We ran RPBE on r2SCAN+rVV10 geometries on a short-circuited Rh(111)/Hf₀.₅Zr₀.₅O₂(001)/Rh(111) capacitor with a polar Pca2_1 film (tFE = 8 cation layers, ordered alloy, Rh (FCC) strained to match the FE, single domain, abrupt metal/FE interfaces, P = 0 for cubic fluorite) (remark: the same calculation in HSE06 missed its lab check; the electrode is strained by up to 5.4%) and found that its hole Schottky barrier height with polarization pointing toward the interface is 1.62 eV.